HSE06-D3(BJ)//r²SCAN+rVV10 with a CCSD(T) cluster correction run on α-cristobalite SiO2(101) with 4.9 single silanols per nm², etch step (*O)Si(CH3)3 + HF(g) + NH3(g) → *OH + NH3(g) + SiF(CH3)3(g) (HF breaking the last Si-O back bond, with NH3 as the proton's relay), 1.63 nm² cell (remark: not checked against measurements; other bonds change too) finished: reaction energy (from the separated reactants to the separated products) = 0.05 eV, reaction energy (from the separated reactants to the adsorbed products, before desorption) = -1.05 eV, desorption energy of both gaseous products = 1.10 eV
r²SCAN+rVV10 run on amorphous SiOCN with 11 at.% H (Si40O40N18C10H14 model), reaction Si-O + NH3 → Si-NH2 + H-O of one molecule with one Si-O bond, at one 1.64 Å bond picked as typical, with the attacked Si bonded to 4 O, and the leaving O to 2 Si at an angle of 114° to the bond (remark: this method missed its lab check on reaction energies; the glass is a bond-switching model) finished: reaction energy (from the free gas and the empty glass, negative if favourable) = 1.56 eV
optB88-vdW//rev-vdW-DF2 run on elementary step CH3C(N)NC(CH2)CHO* + * → CH3C(N)NC(CH2)CO* + H* on Cu(111) (remark: not checked against measurements) finished: reaction energy (each species adsorbed separately) = 0.56 eV
optB88-vdW//r²SCAN+rVV10 run on OH-terminated amorphous InGaZnO4 (6.9 OH nm⁻²), reaction [C4H9S]* + Ru(tmm)(CO)3 → [C4H9S]Ru(tmm)(CO)2* + CO (Ru(tmm)(CO)3 = tricarbonyl(trimethylenemethane)ruthenium) at a full inhibitor layer of butanethiol (bound by BuSH + OH* → C4H9S* + H2O; 5.2 per nm²), 1.16 nm² cell (remark: not checked against measurements; one patch of a glass that a learned potential made; the slab has a lower form) finished: reaction energy (from the separated reactants to the adsorbed products) = 2.17 eV, reaction energy (from the separated reactants to the separated products) = 1.99 eV
rev-vdW-DF2 run on C2H6* → 2 CH3* on Mo(110) (remark: not checked against measurements) finished: reaction energy (each species adsorbed separately) = -0.91 eV
rev-vdW-DF2 run on CH* → C* + H* on Rh(211) (remark: not checked against measurements) finished: reaction energy (each species adsorbed separately) = -0.16 eV
optB88-vdW//rev-vdW-DF2 run on surface reaction SiClOC(CH3)(CHC(CH3)(O))(ads) → acac(ads) + SiCl(ads) on CsCl-type RuSi(110) with Ru/Si termination, acac: acetylacetonate (remark: not checked against measurements) finished: reaction energy (each species adsorbed separately) = 0.60 eV
optB88-vdW//rev-vdW-DF2 run on iodine loss from adsorbed SiI2 (SiI2* → SiI* + I*) on the Ni/Si-terminated NiSi(010) slab with bulk axes b < a < c (remark: not checked against measurements) finished: reaction energy (each species adsorbed separately) = -0.24 eV
optB88-vdW//rev-vdW-DF2 run on reaction IrF* → Ir* + F* on Ir(111) precovered with 3.9 CO per nm², 1.03 nm² cell (remark: this method puts whole depositions too far uphill) finished: reaction energy (each species adsorbed separately) = 1.33 eV
optB88-vdW//r²SCAN+rVV10 run on OH-terminated amorphous Al2O3 (7.2 OH nm⁻²), reaction [C4H12NSi]* + Ru(tmm)(CO)3 → [C4H12NSi]Ru(tmm)(CO)2* + CO (Ru(tmm)(CO)3 = tricarbonyl(trimethylenemethane)ruthenium) at a full inhibitor layer of bis(dimethylamino)dimethylsilane (bound by SiMe2(NMe2)2 + H* → SiC4H12N* + C2H7N; 1.8 per nm²), 1.11 nm² cell (remark: not checked against measurements; one patch of a glass that a learned potential made; the slab has a lower form) finished: reaction energy (from the separated reactants to the adsorbed products) = 0.80 eV, reaction energy (from the separated reactants to the separated products) = 0.80 eV
RPBE//rev-vdW-DF2 run on Cl loss from SiHCl* to give SiH* and Cl* on the Si-terminated (210) facet of HfSi (axis convention b < c < a) (remark: not checked against measurements) finished: reaction energy (each species adsorbed separately) = -0.19 eV
optB88-vdW//r²SCAN+rVV10 run on bare W(110), reaction Hf(NMe2)4 → Hf(NMe2)3* + NMe2* (Hf(NMe2)4 = tetrakis(dimethylamido)hafnium) at a full inhibitor layer of (dimethylamino)trimethylsilane (bound by SiMe3(NMe2) → SiC5H14N* + ½ H2; 2.0 per nm²), 1.48 nm² cell (remark: not checked against measurements; other bonds change too; the inhibitors move aside, over an unknown barrier) finished: reaction energy (from the separated reactants to the adsorbed products) = 0.93 eV
r²SCAN+rVV10 run on bare Ru(0001) slab, reaction HfI4 → HfI3* + I* at a full inhibitor layer of acetic acid (bound by AcOH → C2H3O2* + ½ H2; 7.6 per nm²), less one molecule per cell,, 1.57 nm² cell (remark: not checked against measurements) finished: reaction energy (from the separated reactants to the adsorbed products) = -2.25 eV
RPBE//r²SCAN+rVV10 run on fluorinated m-ZrO2(-111) with 18.0 F/nm², ligand transfer F* + GaCl3 → Cl* + GaFCl2, which hands Cl to a top Zr atom (originally bonded to 5 F and 3 O), 1.33 nm² cell (remark: not checked against measurements; other bonds change too; the starting site has a lower form; the surface is metastable, as it has a lower form) finished: reaction energy (from the separated reactants to the separated products) = 0.88 eV, reaction energy (from the separated reactants to the adsorbed products, before desorption) = 1.00 eV, desorption energy of the gaseous product = -0.12 eV
HSE06-D3(BJ)//r²SCAN+rVV10 run on OH-terminated amorphous HfO2 (6.7 OH nm⁻²), reaction Hf(NEtMe)4 → HfC12H32N4(H)* (in which the surface's O-H bond parts, with what it took from the surface in brackets; Hf(NEtMe)4 = tetrakis(ethylmethylamido)hafnium) at a full inhibitor layer of trimethoxy(propyl)silane (bound by Si(nPr)(OMe)3 + H* → SiC5H13O2* + CH4O; 2.5 per nm²), 1.19 nm² cell (remark: not checked against measurements; one patch of a glass that a learned potential made; other bonds change too) finished: reaction energy (from the separated reactants to the adsorbed products) = 0.38 eV
rev-vdW-DF2 run on elementary step CO2* + * → CO* + O* on NbSi2(10-12) with Si termination (remark: not checked against measurements; the surface itself rearranges) finished: reaction energy (each species adsorbed separately) = -1.54 eV
optB88-vdW//r²SCAN+rVV10 run on TiN(111) with θ(O) = 1 at the next N sites and θ(H) = 1/3 on top of the O, reaction O-H* + Hf(NMe2)4 → O-Hf(NMe2)3* + HNMe2 (Hf(NMe2)4 = tetrakis(dimethylamido)hafnium) at a full inhibitor layer of trimethoxy(propyl)silane (bound by Si(nPr)(OMe)3 + H* → SiC5H13O2* + CH4O; 1.8 per nm²), 1.62 nm² cell (remark: not checked against measurements; a surface atom is drawn up, over an unknown barrier) finished: reaction energy (from the separated reactants to the adsorbed products) = 0.58 eV
r²SCAN+rVV10//rev-vdW-DF2 run on the reaction SiH2Cl* → SiHCl* + H* on Si-terminated TaSi2(10-12) (remark: not checked against measurements) finished: reaction energy (each species adsorbed separately) = -0.31 eV
RPBE//rev-vdW-DF2 run on the reaction CH3CHCH* → CH2CHCH* + H* on Si-terminated PtSi(011) (axes b < a < c) (remark: not checked against measurements) finished: reaction energy (each species adsorbed separately) = -0.51 eV
r²SCAN+rVV10 run on Si(110) with a single hydrogen atom chemisorbed on each first-layer silicon atom, etch step (*Si)(*SiH)SiH2 + H(g) → (*Si)SiH3 + *SiH• (H• breaking the Si-Si chain bond; once the site has reacted with 1 H2), 1.25 nm² cell (remark: not checked against measurements; other bonds change too) finished: reaction energy (from the separated reactants to the product) = -0.27 eV
RPBE//rev-vdW-DF2 run on elementary step SiHCl* + * → SiCl* + H* on C54-TiSi2(111) with Si termination (remark: not checked against measurements) finished: reaction energy (each species adsorbed separately) = 0.22 eV
RPBE//rev-vdW-DF2 run on the reaction Al(acac)(CH3)* → Al(CH3)* + acac* on Al-terminated θ-CuAl2(001), acac: acetylacetonate (remark: this method puts whole depositions too far uphill; the surface itself rearranges) finished: reaction energy (each species adsorbed separately) = 0.49 eV
PBE0-D3(BJ) on r²SCAN+rVV10 geometries run on a-SnO2, reaction Sn-O + HF → Sn-F + H-O of one molecule with one Sn-O bond, at one 2.02 Å bond picked as typical, with the attacked Sn bonded to 6 O, and the leaving O to 3 Sn at angles of 123° and 139° to the bond (remark: the same calculation in r2SCAN+rVV10 missed its lab check on reaction energies; a learned potential made the glass; other bonds change too; the search is unsure in glasses with a metal; the molecule splits at another bond first; the attacked bond doesn't fully break) finished: reaction energy (from the free gas and the empty glass, negative if favourable) = -0.03 eV
RPBE//rev-vdW-DF2 run on the reaction Al(CH3CH(CH2)CH3)2* → Al(CH3CH(CH2)CH3)* + CH3CH(CH2)CH3* on Al/Co-terminated CoAl(110) (remark: this method puts whole depositions too far uphill) finished: reaction energy (each species adsorbed separately) = -0.63 eV
rev-vdW-DF2 run on the reaction CH2NH2* → CHNH2* + H* on Si-terminated ZrSi2(021) (axes c < a < b) (remark: not checked against measurements) finished: reaction energy (each species adsorbed separately) = 0.25 eV
RPBE//rev-vdW-DF2 run on the reaction SiBr* + H* → HBr* + Si* on Si-terminated tetragonal WSi2(112) (remark: not checked against measurements) finished: reaction energy (each species adsorbed separately) = 1.30 eV
r²SCAN+rVV10//rev-vdW-DF2 run on elementary step CH3N* + * → CH3* + N* on Co(0001) (remark: not checked against measurements) finished: reaction energy (each species adsorbed separately) = 0.30 eV
ωB97M-V//r²SCAN+rVV10 run on amorphous WO3 with 4.1 OH per nm² (a model of tungsten's native oxide), reaction [C4H12NSi]H* + Hf(NMe2)4 → [C4H12NSi]Hf(NMe2)3* + HNMe2 (Hf(NMe2)4 = tetrakis(dimethylamido)hafnium) at a full inhibitor layer of bis(dimethylamino)dimethylsilane (bound by SiMe2(NMe2)2 + 2 H* → SiC4H13N* + C2H7N; 2.0 per nm²), 1.46 nm² cell (remark: not checked against measurements; one patch of a glass that a learned potential made; other bonds change too; the reference layer relaxed to a lower form) finished: reaction energy (from the separated reactants to the adsorbed products) = -1.64 eV, reaction energy (from the separated reactants to the separated products) = -0.39 eV
ωB97M-V//r²SCAN+rVV10 run on hydroxylated wurtzite ZnO(0001), with 5.6 bridging OH per nm², etch step *Zn + *OH + HF(g) → *Zn-F + H2O(g) (HF turning OH into H2O), 1.08 nm² cell (remark: not checked against measurements; the polar slab has an unscreened field) finished: reaction energy (from the separated reactants to the separated products) = -0.41 eV, reaction energy (from the separated reactants to the separated products, at the best site found) = -0.50 eV
rev-vdW-DF2 run on the reaction Rh(C2H5)* → Rh* + C2H5* on Al/Rh-terminated RhAl(110) (remark: this method puts whole depositions too far uphill) finished: reaction energy (each species adsorbed separately) = 0.45 eV
r²SCAN+rVV10//rev-vdW-DF2 run on bond-breaking step that turns adsorbed NH2CH2CH2NH2 into adsorbed NH2CH2CH2NH plus hydrogen adatom on Al/Ni-terminated NiAl(110) (remark: not checked against measurements) finished: reaction energy (each species adsorbed separately) = -0.20 eV
optB88-vdW//r²SCAN+rVV10 run on OH-terminated amorphous TiO2 (4.1 OH nm⁻²), reaction O-H* + Mo(MeCp)(CO)2(NO) → O-Mo(CO)2(NO)* + MeCpH (Mo(MeCp)(CO)2(NO) = dicarbonyl(methylcyclopentadienyl)(nitrosyl)molybdenum), 1.46 nm² cell (remark: not checked against measurements; one patch of a glass that a learned potential made) finished: reaction energy (from the separated reactants to the adsorbed products) = -0.77 eV, reaction energy (from the separated reactants to the separated products) = 0.45 eV, desorption energy of the gaseous product = 1.22 eV